Calculated properties

Formula & Method & Remark & Thermochemical threshold E_th(0 K) [eV] \\
\hline
the gas-phase ion-pair formation e⁻ + ZrEtCl3 → ZrCl3⁻ + C2H5⁺ + e⁻ & CCSD(T)//ωB97X-D3(BJ) & not checked against measurements; a ground state's spin is unsure & 9.48 \\